DFT results

C2H5/Mo(110) with 1.7 preadsorbed C6H5C2H5 per nm², 1.75 nm² cell, PhEt: ethylbenzene; rev-vdW-DF2 (remark: this method missed its lab check on clean surfaces; the search may have missed a lower arrangement of the layer; the clean surface's cell may differ in width); ΔΔE_ads vs. clean surface (positive = weaker binding) 0.17 eV